{"formula": "Pb₂Si₃C₃", "sg": "Pm", "xc": "PET-OMat-S (machine-learned potential)", "energy of formation [eV/atom]": 0.36}
{"formula": "SrCa3F8", "sg": "Pm-3m", "xc": "HSE", "remark": "doubtful: it includes the strain energy of another functional's geometry", "energy of mixing from CaF2 and SrF2 in the Fm-3m structure [meV/atom]": 12.08}